r2SCAN+rVV10 predicts that a freestanding sheet of rhombohedral graphite (carbon) (3 layers) has an energy of cleavage of 0.41 J/m².

PET-OMat-S+D3(BJ) (machine-learned potential) gives a freestanding sheet of SnSSe in #8 (1 layer) an energy of cleavage of 0.33 J/m².